(H3O)MgZr2(HSO4)(SO4)5·3H2O (P1)
functional: r2SCAN+U, scaled to measurement
Mn²⁺ emission energy (r2SCAN+U): 1.93 eV